DFT-r2SCAN predicts that rhombohedral Li$_8$InO$_6$ (R$\bar{3}$) has a plasma frequency of 1.30 eV, a rms Fermi velocity of 1.08 ×10⁵ m/s, a resistivity times mean free path of 34.5 ×10⁻¹⁶ Ω m², a lowest plasma frequency of 1.28 eV, a highest plasma frequency of 1.30 eV and a resistivity times mean free path along best axis of 34.5 ×10⁻¹⁶ Ω m².
DFT-r2SCAN gives cubic Sc$_6$Ni$_{16}$Ga$_7$ (Fm$\bar{3}$m) a plasma frequency of 3.00 eV, a rms Fermi velocity of 2.47 ×10⁵ m/s and a resistivity times mean free path of 15.1 ×10⁻¹⁶ Ω m².
DFT-r2SCAN gives Sr5Zn2In (I4/mcm) a plasma frequency of 2.32 eV, a rms Fermi velocity of 3.74 ×10⁵ m/s, a resistivity times mean free path of 35.7 ×10⁻¹⁶ Ω m², a lowest plasma frequency of 1.41 eV, a highest plasma frequency of 2.66 eV and a resistivity times mean free path along best axis of 27.7 ×10⁻¹⁶ Ω m².
DFT-r2SCAN gives monoclinic MnAs$_4$ (C2/m) a plasma frequency of 3.24 eV, a rms Fermi velocity of 4.61 ×10⁵ m/s, a resistivity times mean free path of 22.6 ×10⁻¹⁶ Ω m², a lowest plasma frequency of 2.36 eV, a highest plasma frequency of 3.88 eV and a resistivity times mean free path along best axis of 16.1 ×10⁻¹⁶ Ω m².
DFT-r2SCAN gives TaCuSi (Imma) a plasma frequency of 2.55 eV, a rms Fermi velocity of 5.34 ×10⁵ m/s, a resistivity times mean free path of 42.6 ×10⁻¹⁶ Ω m², a lowest plasma frequency of 2.31 eV, a highest plasma frequency of 2.78 eV and a resistivity times mean free path along best axis of 37.1 ×10⁻¹⁶ Ω m².
DFT-r2SCAN gives A15 Ta$_3$Sb a plasma frequency of 2.50 eV, a rms Fermi velocity of 3.89 ×10⁵ m/s and a resistivity times mean free path of 31.7 ×10⁻¹⁶ Ω m².
DFT-r2SCAN predicts that CaGdPt2 (P4/mmm) has a plasma frequency of 5.40 eV, a rms Fermi velocity of 7.96 ×10⁵ m/s, a resistivity times mean free path of 14.4 ×10⁻¹⁶ Ω m², a lowest plasma frequency of 4.79 eV, a highest plasma frequency of 5.69 eV and a resistivity times mean free path along best axis of 13.0 ×10⁻¹⁶ Ω m².
DFT-r2SCAN predicts that rhombohedral RbGa$_7$ (R$\bar{3}$m) has a plasma frequency of 2.50 eV, a rms Fermi velocity of 5.06 ×10⁵ m/s, a resistivity times mean free path of 50.2 ×10⁻¹⁶ Ω m², a lowest plasma frequency of 0.82 eV, a highest plasma frequency of 3.01 eV and a resistivity times mean free path along best axis of 35.9 ×10⁻¹⁶ Ω m².
DFT-r2SCAN gives cubic YRu$_4$P$_{12}$ (Im$\bar{3}$) a plasma frequency of 1.61 eV, a rms Fermi velocity of 2.32 ×10⁵ m/s and a resistivity times mean free path of 51.9 ×10⁻¹⁶ Ω m².
DFT-r2SCAN gives orthorhombic CaNi$_2$Al$_5$ (Immm) a plasma frequency of 4.73 eV, a rms Fermi velocity of 6.46 ×10⁵ m/s, a resistivity times mean free path of 15.4 ×10⁻¹⁶ Ω m², a lowest plasma frequency of 4.37 eV, a highest plasma frequency of 5.30 eV and a resistivity times mean free path along best axis of 12.9 ×10⁻¹⁶ Ω m².
DFT-r2SCAN gives tetragonal Ca$_2$InBiN (P4/mmm) a plasma frequency of 3.62 eV, a rms Fermi velocity of 8.44 ×10⁵ m/s, a resistivity times mean free path of 32.7 ×10⁻¹⁶ Ω m², a lowest plasma frequency of 2.93 eV, a highest plasma frequency of 4.70 eV and a resistivity times mean free path along best axis of 20.9 ×10⁻¹⁶ Ω m².
DFT-r2SCAN gives rhombohedral LaHf$_2$Co$_9$ (R$\bar{3}$m) a plasma frequency of 2.70 eV, a rms Fermi velocity of 2.07 ×10⁵ m/s, a resistivity times mean free path of 17.1 ×10⁻¹⁶ Ω m², a lowest plasma frequency of 2.61 eV, a highest plasma frequency of 2.86 eV and a resistivity times mean free path along best axis of 16.1 ×10⁻¹⁶ Ω m².
DFT-r2SCAN predicts that monoclinic Nb$_4$Co$_2$In$_5$ (P2/m) has a plasma frequency of 1.89 eV, a rms Fermi velocity of 2.78 ×10⁵ m/s, a resistivity times mean free path of 45.9 ×10⁻¹⁶ Ω m², a lowest plasma frequency of 1.75 eV, a highest plasma frequency of 2.12 eV and a resistivity times mean free path along best axis of 35.5 ×10⁻¹⁶ Ω m².
DFT-r2SCAN predicts that monoclinic Hf$_4$BSe$_5$ (C2/m) has a plasma frequency of 2.67 eV, a rms Fermi velocity of 4.83 ×10⁵ m/s, a resistivity times mean free path of 35.8 ×10⁻¹⁶ Ω m², a lowest plasma frequency of 1.94 eV, a highest plasma frequency of 3.49 eV and a resistivity times mean free path along best axis of 22.6 ×10⁻¹⁶ Ω m².
DFT-r2SCAN predicts that orthorhombic Pd$_3$Se (Cmcm) has a plasma frequency of 2.90 eV, a rms Fermi velocity of 4.65 ×10⁵ m/s, a resistivity times mean free path of 29.2 ×10⁻¹⁶ Ω m², a lowest plasma frequency of 2.36 eV, a highest plasma frequency of 3.70 eV and a resistivity times mean free path along best axis of 19.1 ×10⁻¹⁶ Ω m².
DFT-r2SCAN predicts that tetragonal V$_5$Ru$_2$Ir (I4/mmm) has a plasma frequency of 4.48 eV, a rms Fermi velocity of 3.39 ×10⁵ m/s, a resistivity times mean free path of 9.24 ×10⁻¹⁶ Ω m², a lowest plasma frequency of 4.05 eV, a highest plasma frequency of 4.68 eV and a resistivity times mean free path along best axis of 8.34 ×10⁻¹⁶ Ω m².
DFT-r2SCAN predicts that hexagonal SrZn$_3$Al$_2$ (P6/mmm) has a plasma frequency of 5.30 eV, a rms Fermi velocity of 8.52 ×10⁵ m/s, a resistivity times mean free path of 15.7 ×10⁻¹⁶ Ω m², a lowest plasma frequency of 5.20 eV, a highest plasma frequency of 5.48 eV and a resistivity times mean free path along best axis of 15.4 ×10⁻¹⁶ Ω m².
DFT-r2SCAN predicts that orthorhombic LaAuGa (Pnma) has a plasma frequency of 3.21 eV, a rms Fermi velocity of 3.28 ×10⁵ m/s, a resistivity times mean free path of 18.1 ×10⁻¹⁶ Ω m², a lowest plasma frequency of 3.03 eV, a highest plasma frequency of 3.32 eV and a resistivity times mean free path along best axis of 17.5 ×10⁻¹⁶ Ω m².
DFT-r2SCAN predicts that orthorhombic ZrTiN (Pmmn) has a plasma frequency of 3.81 eV, a rms Fermi velocity of 3.70 ×10⁵ m/s, a resistivity times mean free path of 13.0 ×10⁻¹⁶ Ω m², a lowest plasma frequency of 3.08 eV, a highest plasma frequency of 4.57 eV and a resistivity times mean free path along best axis of 9.23 ×10⁻¹⁶ Ω m².
DFT-r2SCAN predicts that orthorhombic Mg$_3$Zr$_2$Ti$_2$ (Cmmm) has a plasma frequency of 3.15 eV, a rms Fermi velocity of 4.00 ×10⁵ m/s, a resistivity times mean free path of 24.1 ×10⁻¹⁶ Ω m², a lowest plasma frequency of 2.14 eV, a highest plasma frequency of 3.62 eV and a resistivity times mean free path along best axis of 18.3 ×10⁻¹⁶ Ω m².
DFT-r2SCAN gives Mn2Co3Zn (Cmmm) a plasma frequency of 4.40 eV, a rms Fermi velocity of 3.46 ×10⁵ m/s, a resistivity times mean free path of 10.6 ×10⁻¹⁶ Ω m², a lowest plasma frequency of 4.00 eV, a highest plasma frequency of 4.92 eV and a resistivity times mean free path along best axis of 8.04 ×10⁻¹⁶ Ω m².
DFT-r2SCAN gives BaPdZnGe2 (I-4m2) a plasma frequency of 4.86 eV, a rms Fermi velocity of 7.40 ×10⁵ m/s, a resistivity times mean free path of 15.9 ×10⁻¹⁶ Ω m², a lowest plasma frequency of 4.63 eV, a highest plasma frequency of 5.31 eV and a resistivity times mean free path along best axis of 15.3 ×10⁻¹⁶ Ω m².
DFT-r2SCAN predicts that tetragonal Pd$_2$AgCd$_3$ (P4/mmm) has a plasma frequency of 7.31 eV, a rms Fermi velocity of 10.7 ×10⁵ m/s, a resistivity times mean free path of 10.8 ×10⁻¹⁶ Ω m², a lowest plasma frequency of 6.78 eV, a highest plasma frequency of 8.28 eV and a resistivity times mean free path along best axis of 9.54 ×10⁻¹⁶ Ω m².
DFT-r2SCAN predicts that triclinic zinc monoarsenide (ZnAs) (P$\bar{1}$) has a plasma frequency of 1.03 eV, a rms Fermi velocity of 4.44 ×10⁵ m/s, a resistivity times mean free path of 222 ×10⁻¹⁶ Ω m², a lowest plasma frequency of 0.55 eV, a highest plasma frequency of 1.42 eV and a resistivity times mean free path along best axis of 129 ×10⁻¹⁶ Ω m².